First-principles data

compound  symmetry  system  functional  result
tetragonal CuAcOTe  P4/nmm  ε_biax = +1% in the (001) plane  r²SCAN  lowest zone-center optical phonon frequency (negative if imaginary) -25.16 1/cm; mean high-frequency relative permittivity 7.409; long-wavelength index of refraction (isotropic average) 2.722
rhombohedral Ga5N3As2  R3m  -  PBEsol  lowest zone-center optical phonon frequency (negative if imaginary) 43.44 1/cm
HfAlSi  P-62m  -  PET-OMAD-S (machine-learned potential)  lowest zone-center optical phonon frequency (negative if imaginary) 106.4 1/cm
cubic K2GeH6  Fm-3m  fixed K2SiH6 cell  PBEsol  lowest zone-center optical phonon frequency (negative if imaginary) 136.8 1/cm
monoclinic Rb2Te5  C2/m  -  PBEsol  lowest zone-center optical phonon frequency (negative if imaginary) 42.37 1/cm
tetragonal Al3InP2Sb2  P-4m2  -  PBEsol  lowest zone-center optical phonon frequency (negative if imaginary) 54.25 1/cm
rhombohedral TiZr3S8  R-3m  at 2 GPa  r2SCAN+D3(BJ)  lowest zone-center optical phonon frequency (negative if imaginary) 53.91 1/cm
trigonal InAl2AsBi2  P3m1  -  PBEsol  lowest zone-center optical phonon frequency (negative if imaginary) 23.58 1/cm
InGa5Sb6  R3  -1% biaxial strain in the (0001) plane  PBEsol  lowest zone-center optical phonon frequency (negative if imaginary) 34.32 1/cm
trigonal InCaO6I  P312  -  B3LYP  lowest zone-center optical phonon frequency (negative if imaginary) 102.8 1/cm
hexagonal NbB4  P63/mmc  -  HISS+SOC  lowest zone-center optical phonon frequency (negative if imaginary) 146.3 1/cm
trigonal Mg4STe3  P3m1  -  PET-OMat-S (machine-learned potential)  lowest zone-center optical phonon frequency (negative if imaginary) 28.73 1/cm
rhombohedral Mo2VTiO6  R3  +3.6% biaxial (0001) strain at constant perpendicular cell length  PET-OMat-S (machine-learned potential)  lowest zone-center optical phonon frequency (negative if imaginary) 145.1 1/cm
rhombohedral Sn2Ni  R-3m  fixed AuSn2 cell  LDA  lowest zone-center optical phonon frequency (negative if imaginary) -35.71 1/cm
rock-salt ZrN  Fm-3m  -2.4% biaxial strain in the (111) plane  r²SCAN  lowest zone-center optical phonon frequency (negative if imaginary) 505.1 1/cm
RhPt5  Cmmm  -1.5% biaxial strain in the (010) plane  HSE06  lowest zone-center optical phonon frequency (negative if imaginary) 93.55 1/cm
rhombohedral Nb3ZrC3  R3m  -  MACE-MPA-0 (machine-learned potential)  lowest zone-center optical phonon frequency (negative if imaginary) 76.22 1/cm
rhombohedral InBiS2  R3m  -  PBEsol  lowest zone-center optical phonon frequency (negative if imaginary) 47.79 1/cm; average lattice thermal conductivity at 300 K 0.868 W/mK; κL (⊥ c, 300 K) 1.038 W/mK; lattice thermal conductivity κL along c at 300 K 0.527 W/mK; Tr(κL)/3 at 300 K with zero isotopic mass variance 0.868 W/mK
orthorhombic In3SbSe2  Immm  at 0.5 GPa  LDA  lowest zone-center optical phonon frequency (negative if imaginary) 50.96 1/cm
triclinic CdAuCuGeS3Te  P1  at 1 GPa  r²SCAN  lowest zone-center optical phonon frequency (negative if imaginary) 38.70 1/cm
β-beryllia  -  +2% [110] uniaxial strain  PET-MAD-S 1.6 (machine-learned potential)  lowest zone-center optical phonon frequency (negative if imaginary) 182.2 1/cm
TaRhCo  P63/mmc  -  PBEsol  lowest zone-center optical phonon frequency (negative if imaginary) 74.48 1/cm
rhombohedral TaLaSr2O6  R-3  -  GAM  lowest zone-center optical phonon frequency (negative if imaginary) 36.98 1/cm; mean high-frequency relative permittivity 4.377; long-wavelength index of refraction (isotropic average) 2.092; birefringence Δn (ne − no) -0.022
tetragonal Hg4MgO5  I4/m  fixed MgCd4O5 cell  PBEsol  lowest zone-center optical phonon frequency (negative if imaginary) 60.99 1/cm